Q: What does PBEsol on HSE06 geometries give for an O vacancy with added N (charge +5; 1.4 Å into the amorphous SiO2 from the interface; nearest its centre are N at 0.0 Å, O at 1.2 Å and O at 1.3 Å) in a stack of o-phase Hf<sub>0.5</sub>Zr<sub>0.5</sub>O<sub>2</sub>(100) on an amorphous SiO<sub>2</sub> layer (remark: atoms' shifts narrowly missed their lab check; one small model of the interface; the alloy is an ordered stand-in; includes a wider rearrangement of the stack; atoms move off their sites)?
A: The defect-induced O 1s BE shift in the initial-state approximation (one atom, 1.2 Å from the defect center) is 3.97 eV, the defect-induced O 1s BE shift in the initial-state approximation (one atom, 1.3 Å from the defect center) is 4.18 eV, the defect-induced Si 2p BE shift in the initial-state approximation (one atom, 1.9 Å from the defect center) is 1.84 eV, the defect-induced O 1s XPS binding energy shift in the initial-state approximation for an atom located 2.6 Å from the center of the defect, ranked 3rd of the 3 types there in descending order of value is 0.93 eV, the defect-induced initial-state O 1s binding-energy shift for one atom 2.6 Å from the defect center (2nd highest value among 3 site types at that distance) is 1.80 eV and the defect-induced ΔE<sub>B</sub>(O 1s) (initial state, one atom 2.6 Å from the defect center, highest of 3 distinct values there) is 1.89 eV.